HfZrO4 (P21/m) | PBE0@PBE | theoretical widest band gap in the vicinity of the Fermi level: 6.990 eV | theoretical energy gap between occupied and unoccupied states: 6.990 eV